First-principles data

We ran HSE06 on a rhombohedral Ca1 Ga2 Ru1(11-20) slab (R-3m) (6.3 Å thick film) (remark: doubtful: it includes the strain energy of another functional's geometry) and found that its surface energy is 1.33 J/m².
We ran LDA on tetragonal C2 Hf1 Ta1 (P4/nmm) and found that its electronic density of states near the Fermi level (within about 0.2 eV) is 0.270 states/eV per atom.
When the neutral lithium interstitial (Li_i) in tetragonal ordered In0.4Ga0.6As0.8Sb0.2 (I-4m2) (30-site supercell) is calculated with GGA-PBEsol, the calculated E_LUMO − E_HOMO is 0.000 eV.
We ran GGA-PBEsol on Ti2Pt3Zn (C2/m) and found that its magnetic moment per atom is 0.07 μB/atom.
We ran rev-vdW-DF2 on Mn3FeSe4F4 (P3m1) and found that its crystallographic density D_x is 4.959 g/cm³, its mean nearest-neighbour distance is 2.236 Å, its cell length a is 6.617 Å, its cell length c is 5.410 Å, its average distance from Mn to its 3 nearest neighbors is 2.131 Å and its average distance from Fe to its 3 nearest neighbors is 2.249 Å.
When a hexagonal As1 Fe3(0001) slab (P63/mmc) (6.3 Å thick film) is calculated with HSE06, the magnetic moment per atom is 2.29 μB/atom.
We ran GGA-PBEsol on the (10-10) surface of Cd3S2Te (P63mc) (3.7 Å film) and found that its surface energy is 0.25 J/m².
When the (11-20) surface of LaPdAuAg (R3m) (6.9 Å film) is calculated with GGA-PBEsol, the work function φ is 3.97 eV.
We ran r²SCAN on monoclinic Ag4 Al3 (Cm) and found that its calculated VBM–CBM gap is 0.00 eV.
We ran r2SCAN+D3(BJ) on a sheet of Pt2S3Se (Cm) (1 layer) and found that its calculated VBM–CBM gap is 1.83 eV.
We ran r²SCAN on a neutral iron-on-cobalt antisite (Fe_Co) in hexagonal Co1 Fe1 Si1 (P-62m) (27-site supercell) and found that its electronic density of states near the Fermi level (within about 0.4 eV) is 0.497 states/eV per atom, its DOS spin polarization near E_F is -57.74 %, its total spin magnetic moment of the cell is 28.91 μB and its largest atomic spin magnetic moment is 2.674 μB.
When triclinic Hg1 Te7 Zn6 (P1) is calculated with HSE06, the calculated widest gap in the density of states around E_F is 1.752 eV and the calculated E_LUMO − E_HOMO is 1.752 eV.
When tin at the phosphorus position (Sn_P) (site 2 of 2) in monoclinic ordered InP0.6As0.4 (C2/m) (1 of 9 replaced) is calculated with PET-OMAD-S (machine-learned potential), the energy of substitution is 0.45 eV.
We ran HSE06 on an orthorhombic B1 Ga1 Mn1(110) slab (Cmmm) (8.3 Å thick film) (remark: doubtful) and found that its work function φ is 4.42 eV.
When monoclinic ordered Cs0.5Rb0.5KPtTe2 (C2) is calculated with HSE06, the crystallographic density D_x is 5.622 g/cm³, the mean nearest-neighbour distance is 3.041 Å, the cell length a is 9.123 Å, the b is 10.76 Å, the cell length c is 8.032 Å and the ∠(a, c) of the conventional cell is 116.2 degrees.
When yttrium on a lattice site (Y_Bi) in rhombohedral bismuth (1 of 32 replaced) is calculated with LDA (remark: doubtful), the electronic density of states near the Fermi level (within about 0.4 eV) is 0.249 states/eV per atom.